Simulation summary

Within r2SCAN, AcCl2NaO (P4/nmm) is found to have an average Bader volume per Na atom of 9.6 Å^3, an average Bader volume per Ac atom of 22.7 Å^3, an average Bader volume per O atom of 13.4 Å^3 and an average Bader volume per Cl atom of 34.1 Å^3.
Na2H2P2O7·6H2O (C2/c) was studied in r2SCAN+rVV10, where its average Bader volume per Na atom equals 8.2 Å^3, its average Bader volume per H atom equals 1.7 Å^3, its average Bader volume per P atom equals 2.9 Å^3 and its average Bader volume per O atom equals 17.7 Å^3.
AuS (C2/m) was studied in r2SCAN+rVV10, where its average Bader volume per Au atom equals 22.5 Å^3 and its average Bader volume per S atom equals 20.6 Å^3.
Within r2SCAN+rVV10, AcCl4Tl (Pnma) is found to have an average Bader volume per Tl atom of 30.6 Å^3, an average Bader volume per Ac atom of 22.8 Å^3 and an average Bader volume per Cl atom of 29.0 Å^3.
Within r2SCAN+rVV10, C17H18BrO2P (P-1) is found to have an average Bader volume per C atom of 11.0 Å^3, an average Bader volume per H atom of 6.2 Å^3, an average Bader volume per P atom of 5.0 Å^3, an average Bader volume per O atom of 16.9 Å^3 and an average Bader volume per Br atom of 34.9 Å^3.
Within r2SCAN+rVV10, Cl3InTl (P-3) is found to have an average Bader volume per Tl atom of 31.9 Å^3, an average Bader volume per In atom of 19.8 Å^3 and an average Bader volume per Cl atom of 32.0 Å^3.
Within r2SCAN+rVV10, BiLa4Te3 (R-3m) is found to have an average Bader volume per La atom of 24.9 Å^3, an average Bader volume per Bi atom of 45.8 Å^3 and an average Bader volume per Te atom of 43.2 Å^3.
Within r2SCAN+U+rVV10, Cl6CrRbTl2 (P2_1/c) is found to have an average Bader volume per Rb atom of 27.1 Å^3, an average Bader volume per Tl atom of 31.5 Å^3, an average Bader volume per Cr atom of 9.2 Å^3 and an average Bader volume per Cl atom of 30.4 Å^3.
BaMg2PtGa (I4mm) was studied in r2SCAN, where its average Bader volume per Ba atom equals 27.2 Å^3, its average Bader volume per Mg atom equals 8.5 Å^3, its average Bader volume per Pt atom equals 41.2 Å^3 and its average Bader volume per Ga atom equals 36.2 Å^3.
Within r2SCAN, B2Fe2N3Sc3 (I4/mmm) is found to have an average Bader volume per Fe atom of 10.8 Å^3, an average Bader volume per Sc atom of 9.0 Å^3, an average Bader volume per B atom of 7.2 Å^3 and an average Bader volume per N atom of 13.7 Å^3.
Within r2SCAN, Ba2O8V2Zn (P2_1/c) is found to have an average Bader volume per Ba atom of 23.7 Å^3, an average Bader volume per Zn atom of 10.6 Å^3, an average Bader volume per V atom of 7.5 Å^3 and an average Bader volume per O atom of 15.6 Å^3.
Within r2SCAN+rVV10, BrLuPo (Pmmn) is found to have an average Bader volume per Lu atom of 15.7 Å^3, an average Bader volume per Po atom of 46.4 Å^3 and an average Bader volume per Br atom of 40.3 Å^3.